orthorhombic TaVP$_2$ in Imm2; SCAN (remark: doubtful: it includes the strain energy of another functional's geometry); ΔH$_f$: -0.9 eV atom⁻¹
rhombohedral Ru$_3$Rh in R$\bar{3}$m; LDA; electronic DOS in a window of about ±0.2 eV centered on the Fermi energy: 1.086 states/eV per atom; mean magnitude of the group velocity on the Fermi surface: 5.513 10⁵ m/s
tetragonal ordered ZnSe$_{0.4}$Te$_{0.6}$ in I$\bar{4}$m2; PBE; atomic volume: 27 Å³/atom
trigonal HfZr$_2$S$_6$ in P$\bar{3}$m1; PBE; atomic volume: 20 Å³/atom